Relaxed structures from a DFT study of Na on Sn's site next to interstitial H in SnO (P4/nmm)

They can include metastable forms, forms that only their symmetry keeps from distorting, and reference structures, such as a clean host or a free molecule. Many lattices were held, and may come from another functional. Learned potentials proposed many of the starting structures, and made any amorphous part.

A supercell with the defect (1 H, 1 Na, 60 O and 59 Sn atoms), relaxed in r2SCAN:
121
Lattice="-3.8079 -7.6159 9.8774 7.6159 3.8079 9.8774 -7.6159 11.4238 0" pbc="T T T"
Sn -6.686 8.542 1.143
Sn -2.811 4.806 1.175
Sn -0.928 -0.937 3.678
Sn -4.775 2.877 3.763
Sn -0.883 2.943 3.767
Sn -4.782 6.639 3.795
Sn -0.961 6.681 3.786
Sn -4.764 10.463 3.764
O -0.896 1.008 4.818
O -8.571 8.575 4.835
O -2.801 -0.881 4.85
O 2.832 0.954 4.929
O -2.803 2.881 4.873
O -2.895 6.648 4.947
O -6.7 6.653 4.95
O -4.808 8.554 4.939
O -2.886 10.449 4.941
O -6.681 10.472 4.881
O -4.728 1.002 4.95
O 0.989 2.901 5.002
O -4.787 4.731 4.956
O -0.92 4.807 4.978
O -0.977 8.547 4.97
Sn -2.823 -2.805 6.04
Sn -2.797 0.999 5.975
Sn 0.947 0.954 6.05
Sn -6.705 8.574 6.04
Sn -6.702 4.732 6.09
Sn -2.854 4.759 6.104
Sn 0.994 4.825 6.113
Sn -2.886 8.55 6.111
Sn -2.863 12.357 6.096
H -2.639 0.157 8.41
Sn -4.934 -0.888 8.626
Sn -4.677 -4.665 8.706
Sn -4.824 2.838 8.728
Sn -8.611 2.872 8.716
Sn -0.819 2.879 8.738
Sn 2.967 2.93 8.711
Sn -4.747 6.601 8.723
Sn -0.972 6.601 8.729
Sn 2.904 6.714 8.72
Sn -0.991 10.43 8.737
Sn -0.951 14.272 8.702
Na -0.634 -0.98 8.807
Sn -8.569 6.698 8.758
Sn -4.727 10.447 8.763
O -2.796 -0.433 9.183
O -8.61 0.936 9.828
O 2.948 1.023 9.794
O -2.893 2.797 9.816
O 1.133 2.994 9.834
O 6.7 4.787 9.771
O -6.66 6.614 9.828
O 0.937 6.626 9.83
O 4.922 6.812 9.845
O -4.585 -2.612 9.876
O -6.761 -0.996 9.888
O -4.934 0.942 9.854
O -10.505 2.832 9.883
O -6.748 2.899 9.892
O 4.822 2.909 9.925
O -4.773 4.713 9.905
O -0.943 4.697 9.933
O -8.646 4.788 9.896
O 3.008 4.896 9.899
O -2.841 6.571 9.902
O -4.718 8.454 9.858
O -0.983 8.516 9.865
O 2.829 8.516 9.945
O -2.871 10.435 9.931
O 0.923 10.425 9.891
O -0.971 12.343 9.87
O -2.918 -4.732 10.005
O -0.944 -2.932 9.961
O -0.763 1.157 9.981
O 1.207 -0.955 10.065
Sn -2.725 0.959 10.887
Sn -2.89 -6.69 11.043
Sn 0.977 -2.855 11.043
Sn -6.73 0.96 11.031
Sn 1.074 0.976 11.043
Sn 4.766 0.964 11.033
Sn -2.862 4.686 11.042
Sn -6.699 4.772 11.034
Sn 1.022 4.786 11.032
Sn 4.867 4.841 11.012
Sn -2.871 8.497 11.043
Sn 0.918 8.514 11.037
Sn -2.77 -2.915 11.077
Sn 2.893 -0.938 13.642
Sn 2.875 2.9 13.618
Sn -4.754 6.633 13.648
Sn -0.99 6.635 13.643
Sn -0.975 10.445 13.639
Sn -0.937 -4.73 13.686
Sn -0.888 -0.916 13.658
Sn -4.779 2.821 13.668
Sn -0.945 2.842 13.653
O -0.898 -2.813 14.82
O -2.818 -0.919 14.766
O 1.025 -0.917 14.819
O 4.765 -0.934 14.846
O -0.911 0.967 14.841
O 2.915 1.015 14.778
O -2.867 2.813 14.803
O 0.982 2.889 14.785
O -4.773 4.716 14.816
O -0.979 4.725 14.799
O -2.871 6.624 14.831
O 0.919 6.648 14.775
O -6.665 6.654 14.816
O -0.989 8.543 14.798
O -4.738 8.551 14.771
Sn 1.004 -2.835 15.959
Sn -2.845 0.94 15.969
Sn 1.005 0.986 15.963
Sn -2.867 4.724 15.968
Sn 0.94 4.769 15.955
Sn -2.867 8.549 15.969
Sn -1.008 2.813 18.609
